DFT results

compound & space group & case & method & result \\
\hline
InAlPSb & R3m & ε$_{biax}$ = -2.4% in the (0001) plane & DFT (PBEsol) & lowest optical phonon frequency at Γ (imaginary shown as negative) 45.71 cm⁻¹ \\
SrCu$_{2}$Al$_{3}$ & P6/mmm & - & SevenNet-l3i5 (machine-learned potential) & lowest optical phonon frequency at Γ (imaginary shown as negative) 95.68 cm⁻¹ \\
SrSnS2 & R-3m & - & HSE06 hybrid DFT & lowest optical phonon frequency at Γ (imaginary shown as negative) 32.51 cm⁻¹ \\
Cs$_{2}$Na$_{2}$SeTe & P4mm & - & DFT (PBEsol) & lowest optical phonon frequency at Γ (imaginary shown as negative) 43.91 cm⁻¹; average electronic part of the relative permittivity 4.374; mean long-wavelength refractive index 2.091; extraordinary minus ordinary refractive index -0.020 \\